Calculated properties

gaseous NCl2Br (name: bromodichloroamine) was studied in ωB97X-D3(BJ), where its distance from the nitrogen centre to a ligand chlorine atom equals 1.733 angstrom, its N–Br interatomic distance equals 1.895 angstrom, its smallest ∠(Br–N–Cl) equals 108 deg, its widest Br–N–Cl angle equals 109 deg and its Cl–N–Cl angle equals 108 deg.